First-principles data

A sheet of Sn3GeS4Se4 (P3m1) (1 layer) was studied in PET-OMat-S+D3(BJ) (machine-learned potential), where its cleavage energy equals 0.3 J/m2.
A neutral Te vacancy (V_Te) (next to 1 Cd, 2 Mg and 1 Zn) in ordered Mg0.4Cd0.4Zn0.2Te (Cm) (30-site supercell, all Δμ = 0 relative to the elemental phases) was studied in DFT-PBEsol, where its formation energy equals 2.8 eV.
Neutral interstitial H (H_i) in TiHfCN (R3m) (28-atom simulation cell) was studied in DFT-PBEsol, where its largest shift of a host atom equals 0.124 Å.
Within HSE06@PBE, ordered Al4Sb1.5As1.5Bi (Fmm2) is found to have a theoretical band gap of 1.1 eV.